Simulation summary

At the r2SCAN+rVV10//rev-vdW-DF2 level, the elementary step cyclo[C(CH3)CH2CH2CHCHCH]* → cyclo[C(CH3)CH2CHCHCHCH]* + H* on the Mo(110) surface (remark: not checked against measurements) shows a reaction energy (each species adsorbed separately) of -0.63 eV. At the r2SCAN+rVV10 level, the reaction [C5H7O2]* + Ru(PhEt)(Et-chd) → [C5H7O2]Ru(PhEt)* + Et-chd (Ru(PhEt)(Et-chd) = (1-ethyl-1,4-cyclohexadiene)(ethylbenzene)ruthenium) at a full inhibitor layer of acetylacetone (enol) (bound by Hacac → C5H7O2* + ½ H2; 2.5 per nm²) on clean (0001) facet of Ru (1.57 nm² cell) (remark: not checked against measurements) shows a reaction energy (from the separated reactants to the separated products) of 1.09 eV.